La$_{2}$Pd$_{2}$Cd [No. 127] by GGA-PBEsol -> formation energy -0.73 eV per atom
chalcopyrite CuAlTe$_{2}$ by PBE+D3(BJ) (remark: doubtful: it includes the strain energy of another functional's geometry) -> formation energy -0.23 eV per atom